First-principles data

Al3Ni2 (P-3m1, no. 164), Al lattice sites left vacant at random, 20% of Al sites, equivalent to 12.0 per 100 total lattice sites by r2SCAN on PBEsol geometries (remark: the lattice partly rebuilt itself on relaxing; a cell changed shape, which a film might not allow) → density of states at the Fermi level 0.40 states/(eV atom)